DFT results

1. SnTaTe₄, 2D sheet: DFT (r2SCAN) work function φ 5.09 eV
2. S₄WZr, 2D sheet, at the lattice parameters of WMoS₄: vdW-DF-cx work function φ 5.87 eV
3. NbSSe, 2D sheet: rSCAN (remark: doubtful) work function φ 6.04 eV
4. BrPV, 2D sheet: DFT (r2SCAN) (remark: doubtful) work function φ 4.12 eV
5. Ga₂GeI₂Pb, 2D sheet: DFT-PBE (remark: doubtful) work function φ 4.74 eV
6. S₁₀Ta₄Ti, 2D sheet: DFT-PBEsol work function φ 5.99 eV
7. NbTe₄W, 2D sheet: r2SCAN+SOC work function φ 5.00 eV
8. Se₂Ti, 2D sheet, -1.5% equibiaxial in-plane strain: DFT-PBEsol work function φ 5.31 eV
9. Se₄SnZr, 2D sheet: DFT (r2SCAN) work function φ 6.04 eV
10. HfTaSe2Te2, sheet, +4% uniaxial strain along a shortest lattice vector: DFT-PBEsol (remark: doubtful) work function φ 4.46 eV
11. IrAsI, sheet, -1.5% biaxial strain in its plane: DFT-PBE (remark: doubtful) work function φ 4.36 eV
12. Sn4Se3STe4, sheet, -1% biaxial strain in its plane: DFT-PBE (remark: doubtful) work function φ 5.33 eV
13. HfS₄V, 2D sheet, uniaxial strain of -1.6% in the sheet plane, transverse to the shortest primitive vector: DFT-PBE work function φ 5.86 eV
14. Br₂CoCrS₂, 2D sheet, -1.6% equibiaxial in-plane strain: DFT-PBEsol (remark: doubtful) work function φ 5.43 eV
15. S₄SnTa, 2D sheet: DFT (LDA) work function φ 5.68 eV
16. MoS₆TaW, 2D sheet, +2.4% equibiaxial in-plane strain: r2SCAN+SOC work function φ 5.95 eV
17. S₂Sn, 2D sheet, at the lattice parameters of WS₂: hybrid DFT (HSE06) (remark: doubtful: this k-mesh is coarse for a metal) work function φ 5.31 eV
18. Se₂Ta, 2D sheet: DFT (r2SCAN) work function φ 4.73 eV
19. FePTe₃, 2D sheet, uniaxial strain of +1% in the sheet plane, transverse to the shortest primitive vector: WC (remark: doubtful) work function φ 4.67 eV
20. MoS₄V, 2D sheet: DFT-PBE work function φ 5.94 eV
21. Bi₂FeSe₄, 2D sheet, +1.5% equibiaxial in-plane strain: WC work function φ 4.87 eV
22. S₂Se₂SnTi, 2D sheet, at the lattice parameters of HfSnS₂Se₂: DFT-PBEsol (remark: doubtful) work function φ 6.13 eV
23. HfS₆Sr, 2D sheet: DFT (r2SCAN) (remark: doubtful) work function φ 6.18 eV
24. Se₆Sn₂Ti, 2D sheet, -3% uniaxial strain along the shortest lattice vector: DFT-PBE work function φ 5.65 eV
25. Cr₃Se₄, 2D sheet, +2% uniaxial strain along the shortest lattice vector: hybrid DFT (HSE06) (remark: doubtful: this k-mesh is coarse for a metal) work function φ 5.08 eV
26. CrNbS₄, 2D sheet: DFT (LDA) (remark: doubtful) work function φ 6.13 eV
27. Ga, 2D sheet: HSEsol (remark: doubtful: this k-mesh is coarse for a metal) work function φ 3.95 eV
28. Al₂Te₃, 2D sheet: PBE+D4 work function φ 5.31 eV
29. NbSe₄Sn, 2D sheet, at the lattice parameters of NbSnS₄: DFT-PBEsol work function φ 5.20 eV
30. Re₂STe₃, 2D sheet: DFT (LDA) (remark: doubtful) work function φ 4.53 eV
31. Se₄SnTi, 2D sheet: RPBE+SOC work function φ 5.58 eV
32. Se₄TiZr, 2D sheet, +2% equibiaxial in-plane strain: DFT-PBEsol (remark: doubtful: the k-mesh, or the interpolation on it, may be too coarse) work function φ 5.33 eV